Calculated properties

| Compound | Space group | Theory | Volume [Å³ per atom] |
|---|---|---|---|
| TaPd2Cu | I4/mmm | DFT-PBEsol | 14.3 |